Simulation summary

| Compound | Symmetry | System | Functional | Remark | Result |
|---|---|---|---|---|---|
| gamma-TaNO | - | - | DFT (PBEsol) | - | electron band mass 1.17 m0 |
| Ba3La3As2PSe3 | Cm | - | B3PW91 | - | mixing energy relative to BaLaPSe and BaLaAsSe in the R3m structure 0.659 meV atom⁻¹ |
| W2Ir9Pt | P4/mmm | neutral tungsten vacancy, 48-atom cell, from the pure elements | r2SCAN meta-GGA | - | defect formation energy 3.2 eV |
| MoNi8 | I4/mmm | neutral nickel vacancy (next to 2 Mo and 10 Ni), 27-atom cell, Mo-rich | HSE06 hybrid DFT | doubtful: it includes the strain energy of another functional's geometry | defect formation energy 1.6 eV |
| 1T-SnSe2 | - | copper incorporated on the tin sublattice, 1 in 9 | r²SCAN+rVV10 | - | calculated HOMO-LUMO gap 0.000 eV |
| RuO2 | C2/m | nitrogen incorporated on the oxygen sublattice (site 1 of 3), 1 in 24 | r²SCAN+rVV10 | - | N(E) within ~0.4 eV of EF 0.597 states/eV per atom |
| Pt5NiCu4 | P4/mmm | - | EAM (force field) | without LO-TO splitting | highest Γ-point phonon frequency 244 cm^-1 |
| V2FeIr9 | P4/mmm | neutral iridium vacancy (site 2 of 4), 48-atom cell | DFT (PBEsol) | not the ground state | average outward breathing displacement of the defect's nearest neighbours -0.025 angstrom; maximum host-atom displacement 0.034 angstrom |